bare TiN(100), reaction [C6H6N]* + ZrCl4 → Cl* + [C6H6N]ZrCl3 at a full inhibitor layer of aniline (bound by aniline → C6H6N* + ½ H2; 4.5 per nm²), 1.78 nm² cell
functional: rev-vdW-DF2//r²SCAN+rVV10
remark: not checked against measurements; from a constrained structure, not a true saddle; the constraint may raise the top
TS energy relative to separated reactants: 1.32 eV
barrier height measured from the adsorbed state: 1.60 eV

clean tungsten (110) surface, reaction MoO2(acac)2 → MoO(acac)2* + O* (MoO2(acac)2 = bis(acetylacetonato)dioxomolybdenum) at a full inhibitor layer of acetic acid (bound by AcOH → C2H3O2* + ½ H2; 7.4 per nm²), less one molecule per cell,, 1.48 nm² surface unit cell
functional: r²SCAN+rVV10
remark: not checked against measurements; from a constrained structure, not a true saddle; its electronic state is in doubt; the inhibitors move aside, over an unknown barrier
TS energy relative to separated reactants: 0.43 eV
barrier height measured from the adsorbed state: 1.22 eV
change in transition-state energy on inhibition, inhibited minus uninhibited, most favourable site on each surface: 6.69 eV

amorphous HfO2 with 6.7 OH per nm², reaction O-H* + Hf(NMe2)4 → O-Hf(NMe2)3* + HNMe2 (Hf(NMe2)4 = tetrakis(dimethylamido)hafnium) at a full inhibitor layer of octylphosphonic acid (bound by OctPO3H2 + OH* → PC8H17O3* + H* + H2O; 5.0 per nm²), 1.19 nm² cell
functional: r²SCAN+rVV10
remark: not checked against measurements; from a constrained structure, not a true saddle; one patch of a glass that a learned potential made; the reference layer relaxed to a lower form
TS energy relative to separated reactants: 14.89 eV
barrier height measured from the adsorbed state: 15.49 eV
change in transition-state energy on inhibition, inhibited minus uninhibited, most favourable site on each surface: 16.94 eV

clean ruthenium (10-10) surface, reaction [C6H6N]* + MoCl5 → Cl* + [C6H6N]MoCl4* at a full inhibitor layer of aniline (bound by aniline → C6H6N* + ½ H2; 3.3 per nm²), 0.92 nm² surface unit cell
functional: optB88-vdW//r²SCAN+rVV10
remark: not checked against measurements; its electronic state is in doubt; r2SCAN+rVV10's magnetism here may be an artefact
TS energy relative to separated reactants: -1.22 eV
E(adsorbed products) − E(separated reactants): -1.60 eV

bare Cu(111), reaction [C4H9S]* + Si(OH)(OtBu)3 → OH* + [C4H9S]Si(OtBu)3 (Si(OH)(OtBu)3 = tris(tert-butoxy)(hydroxy)silane) at a full inhibitor layer of butanethiol (bound by BuSH → C4H9S* + ½ H2; 6.1 per nm²), 1.48 nm² cell
functional: rev-vdW-DF2//r²SCAN+rVV10
remark: not checked against measurements; a surface atom is drawn up, over an unknown barrier; an inhibitor lifts off the surface, over an unknown barrier; from a constrained structure, not a true saddle
TS energy relative to separated reactants: 4.07 eV
barrier height measured from the adsorbed state: 4.59 eV

a-SiO2 slab with 4.1 surface OH per nm², reaction O-H* + TiI4 → O-TiI3* + HI at a full inhibitor layer of (dimethylamino)trimethylsilane (bound by SiMe3(NMe2) + H* → SiC3H9* + C2H7N; 2.8 per nm²), 1.45 nm² surface unit cell
functional: HSE06-D3(BJ)//r²SCAN+rVV10
remark: not checked against measurements; one patch of a glass that a learned potential made; the slab has a lower form
TS energy relative to separated reactants: 1.62 eV
barrier height measured from the adsorbed state: 2.33 eV
change in transition-state energy on inhibition, inhibited minus uninhibited, most favourable site on each surface: 2.25 eV
E(adsorbed products) − E(separated reactants): 1.12 eV
reaction energy including product desorption, relative to the separated reactants: 1.24 eV